Simulation summary

## V-doped 2H-MoTe2 (P63/mmc) with 2% of Mo sites substituted (2.6×10²⁰ cm⁻³), bulk layered crystal, periodic array of neutral dopants, at the undoped r2SCAN+rVV10 lattice, site symmetry -6m2
r²SCAN+rVV10 results
remark: not checked against measurements
mean V nearest-neighbour bond length: 2.684 Å
displacement of the V atom from its ideal lattice site: 0.00 Å
average first-shell distance around the replaced atom in the undoped lattice: 2.722 Å